DFT results

MnSnF₆ [R3̄] by r²SCAN+U => nearest neighbours (Sn–F) 1.97 Å, nearest neighbours (Mn–F) 2.11 Å
Ni₂Si₃ [P6₃/mmc] by DFT-r2SCAN => nearest neighbours (Ni–Si) 2.28 Å
Ca₃MgPd₃ [Cmcm] by DFT-r2SCAN => nearest neighbours (Mg–Pd) 2.63 Å, nearest neighbours (Pd–Pd) 2.72 Å, nearest neighbours (Ca–Pd) 3.03 Å
HgNp2Br6 [P-31m] by r²SCAN+rVV10 => nearest neighbours (Np–Br) 2.90 Å, nearest neighbours (Hg–Br) 3.54 Å
Rb₂YPuSe₄ [P2/m] by r²SCAN+rVV10 => nearest neighbours (Y–Se) 2.88 Å, nearest neighbours (Pu–Se) 2.93 Å, nearest neighbours (Rb–Se) 3.39 Å
SrSn₃Se₄ [Pm] by r²SCAN+rVV10 => nearest neighbours (Sn–Se) 2.67 Å, nearest neighbours (Sr–Se) 3.09 Å
Rb₃U₂NpSe₆ [C2/m] by r²SCAN+rVV10 => nearest neighbours (Np–Se) 2.97 Å, nearest neighbours (U–Se) 2.97 Å, nearest neighbours (Rb–Se) 3.43 Å
Sc₆Mg₂N [Fm3̄m] by DFT-r2SCAN => nearest neighbours (Sc–N) 2.21 Å, nearest neighbours (Sc–Mg) 3.23 Å
BaCaAl4O8 [P-31m] by DFT-r2SCAN => nearest neighbours (Al–O) 1.75 Å, nearest neighbours (Ca–O) 2.39 Å, nearest neighbours (Ba–O) 2.92 Å
Cs2Na2ZrTe4 [C222] by r²SCAN+rVV10 => nearest neighbours (Zr–Te) 2.76 Å, nearest neighbours (Na–Te) 3.03 Å, nearest neighbours (Cs–Te) 3.99 Å
Sr₃GeBr₂ [Immm] by r²SCAN+rVV10 => nearest neighbours (Sr–Ge) 3.05 Å, nearest neighbours (Sr–Br) 3.16 Å
La₂OsAgC [P4/mmm] by DFT-r2SCAN => nearest neighbours (Os–C) 1.95 Å, nearest neighbours (La–C) 2.68 Å, nearest neighbours (La–Ag) 3.32 Å